Simulation summary

Compound; Symmetry; Case; Theory; Result
platinum gallium phosphide (Pt5GaP); P4/mmm, no. 123; -3% strain applied along the [110] axis; SevenNet-l3i5 (machine-learned potential); "E_strain 9.476 meV atom⁻¹; applied uniaxial stress (σ > 0 for tension) -7.008 GPa"
monoclinic InNbO4; -; [100]–[010] shear strain: +1.5%; PBEsol; "E_strain 0.491 meV atom⁻¹; shear stress σs 0.871 GPa"
rubidium technetium fluoride (RbTcF6); Fm-3m, no. 225; under biaxial strain of +3% in the (110) plane; BEEF-vdW; "E_strain 1.581 meV atom⁻¹; average in-plane stress (tensile positive) 0.435 GPa"
AlAsIn3Sb3; Cm, no. 8; -1.5% strain applied along the [100] axis; PBEsol; "E_strain 1.339 meV atom⁻¹; applied uniaxial stress (σ > 0 for tension) -0.916 GPa"